Calculated properties

Q: What does SevenNet-l3i5 (machine-learned potential) give for Y3Au3Ag3InGa2 (Imm2)?
A: The formation energy is -0.5 eV atom⁻¹.

Q: What does r2SCAN+D3(BJ)+SOC give for La4AgAu3Si4 (lanthanum silver gold silicide) (Imm2) (remark: doubtful: it includes the strain energy of another functional's geometry)?
A: The formation energy is -0.9 eV atom⁻¹.

Task: estimate the DFT (LDA) result for Co6BSiGe (P-6).
Answer: formation energy -0.3 eV atom⁻¹

Q: What does DFT-r2SCAN give for intermetallic ScAuAgGa (F-43m)?
A: The formation energy is -0.5 eV atom⁻¹.